Calculated properties

Ni substituting for Si at the coincidence interface of Pnma NiSi(010) with two sheets of graphene, one antisite atom every 1.13 nm², supercell of 4:21 surface cells, 12.6° in-plane rotation, 2.4% and 1% strain on the graphene side; r2SCAN+rVV10 (remark: not checked against measurements; an idealized interface, with no sites tried inside the graphene); E_seg at the most stable segregation site, relative to a substitutional site in bulk NiSi (negative if bound): -1.32 eV
As substituting for Si at the (101) twin boundary in MnP-type NiSi, substituting on the most open Si site, one solute atom per 1.01 nm²; DFT (r2SCAN) (remark: not checked against measurements); energy change on moving the solute from a substitutional site in bulk NiSi to the segregation site: -0.25 eV
S substituting for Ni at the coincidence interface of Pnma NiSi(010) with Ta-terminated WC-type TaN(0001), substituting for Ni 0.6 Å from the interface plane, one solute atom per 1.42 nm², matched at 5:19 surface cells, rotated by 7.4°, TaN strained by 3.5% and -3%; DFT (r2SCAN) (remark: not checked against measurements; an idealized interface, with no sites tried inside the TaN); energy change on moving the solute from a substitutional site in bulk NiSi to the segregation site: -1.90 eV